BH2 on Ru(0001) with 3.1 Me-amd nm⁻² preadsorbed, 1.59 nm² cell, Me-amd: N,N'-dimethylacetamidinate / rev-vdW-DF2 / q_Bader(ads): -0.27 e / adsorption-induced work function change: 0.10 eV / highest-frequency harmonic mode of the adsorbate: 2398 1/cm